First-principles data

r²SCAN+rVV10 predicts that the tetragonal antiperovskite Cr3NAs (100) surface (7.9-Å-thick slab) (remark: doubtful: the cells may be in different spin or electronic states, so their differences needn't come from the stated change) has a magnetic moment per atom of 0.74 Bohr magnetons per atom.
GGA-PBEsol predicts that Ir8Nb (I4/mmm) has a mean density of states in a window of roughly ±0.2 eV centred on EF of 0.853 states/eV per atom.